crystal  space group  system  functional  formation enthalpy [eV]
ordered In₀.₃₇₅Al₀.₆₂₅P₀.₇₅Sb₀.₂₅  Cm, no. 8  neutral vacancy on the Sb sublattice (V_Sb) (next to 4 Al), 48-atom host supercell, chemical potentials taken from the elemental phases  r²SCAN  2.09